First-principles data

compound, case, method, remark, quadrupole coupling C_Q of ¹⁷O [MHz]
"a-InGaZnO₄ (low density, 5.53 g/cc)", "O atom (bonded to 1 In, 1 Ga and 1 Zn; 2.67 Å from the defect) at an O vacancy (charge 0; the missing O was bonded to 1 In, 1 Ga and 2 Zn; nearest metals Ga at 1.6 Å, Zn at 1.8 Å, In at 2.2 Å, Zn at 2.6 Å and Ga at 3.5 Å)", LAK on r2SCAN geometries, "such values missed their lab check; a learned potential made the glass; the sign means little, as η is near 1", -5.19